{"compound": "TiSi2C3", "space_group": "I-4m2, No. 119", "method": "DFT-LDA", "softest optical mode frequency at q = 0 (negative if unstable) [cm⁻¹]": 212.2}
{"compound": "LiInS2 (lithium indium sulfide)", "space_group": "Pmmm, No. 47", "method": "DFT (PBEsol)", "softest optical mode frequency at q = 0 (negative if unstable) [cm⁻¹]": -84.62}
{"compound": "SrSc2ZrO6", "space_group": "P4/mmm", "method": "DFT (PBEsol)", "softest optical mode frequency at q = 0 (negative if unstable) [cm⁻¹]": -294.2}
{"compound": "BaBSiH", "space_group": "P3m1, No. 156", "method": "PET-OMat-S (machine-learned potential)", "softest optical mode frequency at q = 0 (negative if unstable) [cm⁻¹]": 171.0}